First-principles data

optB88-vdW//r2SCAN+rVV10 run on bare Ru(0001) slab, reaction Ru(chd)(CO)3 → Ru(chd)(CO)2* + CO* (Ru(chd)(CO)3 = tricarbonyl(1,3-cyclohexadiene)ruthenium) at a full inhibitor layer of butylphosphonic acid (bound by BuPO3H2 → PC4H10O3* + ½ H2; 5.7 per nm²), 1.57 nm² surface unit cell (remark: not checked against measurements; a surface atom is drawn up, over an unknown barrier; other bonds change too; the reference layer relaxed to a lower form; the top may be a constrained point on the way into the layer) finished: apparent activation energy relative to the separated reactants = 5.42 eV, inhibitor-induced shift in transition-state energy (inhibited minus uninhibited surface, each at its best site) = 8.65 eV
optB88-vdW//r2SCAN+rVV10 run on bare TiN(100), reaction [CH3O]* + Ru(EtCp)2 → EtCp* + [CH3O]Ru(EtCp)* (Ru(EtCp)2 = bis(ethylcyclopentadienyl)ruthenium) at a full inhibitor layer of trimethoxy(phenyl)silane (bound by SiPh(OMe)3 → SiC8H11O2* + CH3O*; 1.1 per nm²), less one molecule per cell,, 1.78 nm² cell (remark: not checked against measurements) finished: reaction energy from the separated reactants to the adsorbed products = 0.27 eV
optB88-vdW on rev-vdW-DF2 geometries run on bare Ta(110), ordered monolayer of the phosphonic acid C8H19O3P (R-PO(OH)2 → RPO3H* + ½ H2, R = octyl), 3.72 molecules per nm², 2 per cell (remark: not checked against measurements; noisy by about 0.05 eV) finished: work function of the surface without the monolayer = 4.98 eV
HSE06-D3(BJ) on r2SCAN+rVV10 geometries run on a bilayer of WSSe (Se-W-S from the bottom) on WSe2 in AbA BaB stacking, sites lettered from the bottom, anions in capitals, strained to a common lattice (remark: not checked against measurements) finished: electrostatic potential offset between vacuum plateaus (top minus bottom) = -733.1 mV
ωB97M-V//ωB97X-D3(BJ) run on the gas-phase dissociation SnMe⁺ → Sn + CH3⁺ (remark: not checked against measurements; an atom's spin-orbit lowering may be too small) finished: ΔE_diss(0 K) = 5.27 eV
B2GP-PLYP-D3(BJ)//ωB97X-D3(BJ) run on the gas-phase ion-pair formation e⁻ + GeCl2(OH2) → GeCl2⁻ + H2O⁺ + e⁻ (remark: not checked against measurements) finished: thermochemical threshold at 0 K = 11.57 eV
CCSD(T)//ωB97X-D3(BJ) run on gas-phase dissociative ionization e⁻ + Mg(tBu)Cl → MgCl + tBu⁺ + 2 e⁻ (remark: not checked against measurements) finished: thermochemical threshold at 0 K = 8.95 eV
scalar-relativistic CCSD(T) run on Ne + Ca system (two neutral atoms in free space), lowest state identified, atoms colliding head-on, vs. initial relative kinetic energy (remark: not checked against measurements) finished: apsis of the collision at 1000 eV = 0.3906 angstrom, apsis of the collision at 3000 eV = 0.2376 angstrom
DD-RSH-CAM run on 2H-WSe₂, tungsten-site lithium (LiW) (remark: a lower state may be missing) finished: highest thermodynamically stable charge state = 0.00 e
HSE06 (relaxed in HSE06) run on substitutional F on the O site in amorphous In-Zn-O (In:Zn = 1:3) (remark: a learned potential made the glass; not checked against measurements; some sites trap no further electrons; some of its traps are shallow in r2SCAN, and may ionise in a larger cell) finished: std. dev. of the charge-state transition level ε(+1/-1) over sites = 0.49 eV
ωB97M-V without VV10//ωB97X-D3(BJ) run on gaseous TiCl4(SMe2), name: tetrachloro(dimethyl sulfide)titanium (remark: not checked against measurements) finished: electronic contribution to the mean static polarizability = 21.5 Å3
ωB97X-D3(BJ) run on ligand redistribution WCl₆(g) + SiH₂I₂(g) → WCl₅I(g) + SiH₂ClI(g) finished: entropy of activation at 298 K with respect to the free reactants (singlet channel, 1 bar standard state) = -177.8 J/(mol K), ZPE correction to the singlet barrier height measured from the isolated reactants = 4.3 kJ/mol
transition-state theory on r2SCAN+rVV10 (no better than guessing on published processes) run on clean Cu(111) compared with amorphous TiO₂ with an OH density of 4.1 nm⁻², initial uptake of HfCl4 after the inhibitor 3-hexyne (100 Pa; a full layer wherever it stays), at 10 Pa precursor (remark: this method missed its lab check on sticking probabilities; first steps on ideal surfaces, not a film's selectivity; one patch of a glass that a learned potential made; the limits are for a further step that takes 1 s or no time; this approach missed its lab check on selectivity; uptake on Cu(111) is rough; uptake on TiO2 is rough) finished: lower estimate of log10 of the relative uptake rate, Cu(111) vs. TiO₂, at T = 250 °C = -10.5, lower estimate of log10 of the relative uptake rate, Cu(111) vs. TiO₂, at T = 350 °C = -11.3, upper bound of log_10(r_Cu(111)/r_TiO₂), r = uptake rate, at 250 °C = -0.1, upper bound of log_10(r_Cu(111)/r_TiO₂), r = uptake rate, at 350 °C = -0.3
r2SCAN + transition-state theory with a kT/h prefactor run on oxygen vacancy near the a-Al₂O₃/a-In₃GaZn₂O₈ interface, 2.1 Å into the amorphous Al2O3 from interface 2, total charge +2, reaction: H in the O vacancy + H on a nearby anion → the vacancy + H2 (remark: one path at one site in one model; not checked against measurements) finished: base-10 logarithm of the reverse rate constant (s⁻¹) including zero-point energy at 125 °C = 4.8, base-10 logarithm of the reverse rate constant (s⁻¹) including zero-point energy at 400 °C = 8.3
rev-vdW-DF2 run on reaction Mo(CH2CHCH2)Cp(CO)* → Mo(CH2CHCH2)(CO)* + (Cp)* on Mo(111) (remark: this method missed its lab check; DFT didn't follow the whole path) finished: activation barrier relative to the adsorbed reactant = 0.48 eV
HSE06 run on polar-face SiO₂/4H-SiC interface model 3, C atom (bonded to 4 Si at 1.83 to 2.06 Å; 1.8 Å from the defect's centre; 1.1 Å into the 4H-SiC from the interface at the Si face (0001) of 4H-SiC) at a Si dangling bond (backed by three C) (charge +1; 1.0 Å into the 4H-SiC from the interface at the Si face (0001) of 4H-SiC) in a stack (remark: one small model of the interface) finished: q_IAO(C) in the ground state = -1.03 e
DLPNO-CCSD(T)/CBS//B3LYP-D4 plus ωB97M-V/SMD solvation run on the aqueous cleavage of the Si-N bond of Si(NH2)F2-NHSiH3 (a cluster model of silicon nitride) by water, 3 further explicit waters, in pure water, associative path (remark: this method missed its lab check; the change with temperature is unreliable; probably overstates the barrier, as another protonated group would leave first; another path, with a much lower barrier, may be taken instead; ωB97M-V's Si-N barriers are far below those from measured etch rates) finished: base-10 logarithm of the per-bond Eyring rate (s⁻¹) in neat water at 80 °C = 2.1, base-10 logarithm of the per-bond Eyring rate (s⁻¹) in neat water at 160 °C = 3.7
rev-vdW-DF2 run on substitutional N at a top-layer Si site of the Si-terminated C54-TiSi₂(111) surface, cell edges a₀ < b₀ < c₀, N sits off the site in the optimized structure (remark: this method missed its lab check on pure metals; the clean surface is partly reconstructed; reference state: metastable, as a structure with a displaced host atom lies lower) finished: energy change on moving the impurity to this site from an equivalent site 4.4 Å below the surface = -2.05 eV
harmonic transition-state theory on rev-vdW-DF2 run on bond scission in Ta(CH₂)(CH₃)₂Cl₂* to give Ta(CH₃)₂Cl₂* and CH₂* on the N-terminated ε-TaN(101̄1) slab (remark: this method missed its lab check on barriers) finished: log10 of the forward rate constant in s⁻¹ at 200 °C = 7.2, log10 of the forward rate constant in s⁻¹ at 300 °C = 8.3, log10 of the forward rate constant in s⁻¹ at 400 °C = 9.0, log10 of the reverse reaction rate per site in s⁻¹ at unit coverages and 300 °C = 4.3
LAK on r2SCAN geometries run on amorphous multicomponent oxide with In, Ga and Zn cations in a mole ratio of 2:1:1, In atom (bonded to 6 O at 2.10 to 2.29 Å), no defects, quench #6 (remark: such values missed their lab check, which had only other elements; a learned potential made the glass) finished: quadrupole coupling constant C_Q of ¹¹⁵In = 129 MHz
r2SCAN run on N occupying the oxygen site in amorphous 2:3:1 In-Ga-Zn oxide, charge +1, as N bonded to an O, with O bonded to In at 2.08 Å, Ga at 2.13 Å, and N bonded to Zn at 1.91 Å, Ga at 1.91 Å, In at 2.25 Å (remark: a learned potential made the glass) finished: bond length d(O-N) = 1.523 angstrom, highest local vibrational mode frequency of the defect (harmonic, frozen host) = 831 cm^-1, net charge on that O (Bader partitioning) = -0.87 e, net charge on that N (Bader partitioning) = -0.93 e
r2SCAN+rVV10 run on bare AlN(10-10), C atom (bonded to 2 H and C, and to N of the surface) of intact adsorbed C2H4, coverage 1.08 per nm² finished: d_C-H = 1.10 angstrom, bonded C–C distance = 1.55 angstrom, adsorbate–surface C–N bond length = 1.52 angstrom, z − z(top heavy atom of the adsorbate-free surface) = 1.5 angstrom
HSE06 run on ferroelectric orthorhombic HfO₂, cobalt interstitial (Coᵢ) (remark: a lower state may be missing; this method missed its lab check on levels) finished: zero-phonon line for electron capture in charge state +2 = 3.28 eV, E_rel (e⁻ capture at q = +2) = 1.00 eV, ⟨ħω⟩ (e⁻ capture, initial q = +2) = 61 meV, lower limit of the Huang-Rhys parameter for electron capture at q = +2 = 16.5, classical NMP barrier (e⁻ capture, initial charge state +2) = 1.28 eV, free-to-bound emission peak (radiative electron capture, initial q = +2) = 2.27 eV
ωB97M-V//ωB97X-D3(BJ) run on the gas-phase dissociation RhCl3⁻ → RhCl2 + Cl⁻ (remark: not checked against measurements; a ground state's spin is unsure) finished: ΔE_diss(0 K) = 2.59 eV
PBEsol run on β-Si3N4(0001) with 6.0 NH2 and 6.0 NH per nm², band of the symmetric N-H stretch of weakly hydrogen-bonded NH2 bonded to Si (2 modes per cell) at the reacting site before the step N-H* + SiMe2(NMe2)2 → N-SiMe2(NMe2)* + HNMe2, 1.5 nm² cell (remark: such values missed their lab check in r2SCAN+rVV10) finished: intensity-weighted mean harmonic frequency = 3366 cm^-1
r2SCAN+rVV10 run on vacuum-separated ZrO₂ (111) slab containing 3 cation planes and constructed from the nonpolar orthorhombic structure (space group Pbcn), hkl relative to a 5.0 Å × 5.6 Å × 5.2 Å cell, unpassivated (remark: not checked against measurements) finished: E_rel of the parent crystal (reference: bulk monoclinic P21/c) = 142.5 meV per cation
HSE06-D3(BJ)//r2SCAN+rVV10 run on Co native oxide surface model: wurtzite CoO(0001), 5.7 OH/nm², all bridging, reaction O-H* + hexyne → O-(hexyne·H)* (hexyne = 3-hexyne), 1.40 nm² surface unit cell (remark: r2SCAN+rVV10 missed its lab check on barriers; a lower path may exist) finished: energy barrier with respect to the adsorbed state = 2.30 eV, apparent activation energy relative to the separated reactants = 1.60 eV
ωB97X-D3(BJ) run on gaseous Hf(NEt2)3, name: tris(diethylamido)hafnium finished: Hirshfeld charge on Hf = 0.45 e, least positive Hirshfeld charge on one diethylamido ligand = -0.15 e, most positive Hirshfeld charge on one diethylamido ligand = -0.14 e, Hirshfeld Nα − Nβ for the Hf atom = 0.84, Hirshfeld spin population on each diethylamido ligand = 0.06
r2SCAN-D4//ωB97X-D3(BJ) run on dissociative electron capture by gaseous SiHF₂ to give SiF₂ + H⁻ (remark: not checked against measurements) finished: thermochemical threshold at 0 K = 1.32 eV
r2SCAN+rVV10 run on ZnTe, zinc-site lanthanum (LaZn) (remark: this charge state isn't settled) finished: Bader charge of the La atom in charge state -1 = 1.53 e
rev-vdW-DF2 run on reaction Co(tmeda)Cl2* → CoCl2* + tmeda* on Al/Co-terminated CoAl(110), tmeda: tetramethylethylenediamine (remark: this method puts whole depositions too far uphill) finished: reaction energy for separately adsorbed reactants and products = -0.27 eV
transition-state theory on HSE06-D3(BJ)//r2SCAN+rVV10 run on amorphous SiO2 with 4.1 OH per nm², reaction [C2H3O2]* + Mo(CO)6 → [C2H3O2]Mo(CO)5* + CO at a full inhibitor layer of acetic acid (bound by AcOH + OH* → C2H3O2* + H2O; 3.4 per nm²), 1.45 nm² cell, gas at 10 Pa (remark: not checked against measurements; one patch of a glass that a learned potential made; the slab has a lower form; with estimated vibrations) finished: Arrhenius activation energy for desorption of the gaseous product at 250 °C = 0.13 eV, decadic logarithm of the rate constant for release of the gaseous product from the surface in s⁻¹ at 250 °C = 12.3